DFT results

W5B21 (P6_3/m) | r²SCAN+D3 | V/N 8.4 Å3/atom
YMnO3 (P63cm) | DFT (PBEsol) | formation energy -2.70 eV atom⁻¹